monoclinic In$_2$Ga$_3$AlP$_6$ (space group Cm, #8) by PET-OMAD-S (machine-learned potential) (remark: without LO-TO splitting) => top zone-centre optical mode 384 cm⁻¹